First-principles data

We ran r2SCAN+rVV10 on the reaction O-[C4H12NSi]* + Hf(OiPr)4 → O-Hf(OiPr)3* + [C4H12NSi]OiPr (Hf(OiPr)4 = tetraisopropoxohafnium) at a full inhibitor layer of bis(dimethylamino)dimethylsilane (bound by SiMe2(NMe2)2 + H* → SiC4H12N* + C2H7N; 1.7 per nm²), less one molecule per cell, on amorphous HfO$_{2}$ film surface with an areal OH density of 6.7/nm² (1.19 nm² supercell) (remark: one patch of a glass that a learned potential made) and found that its TS Si···O distance, shorter reacting contact is 1.79 Å, its max of the two reacting Si-O distances at the TS is 2.00 Å, its TS Hf···O distance, shorter reacting contact is 2.11 Å and its max of the two reacting Hf-O distances at the TS is 2.18 Å.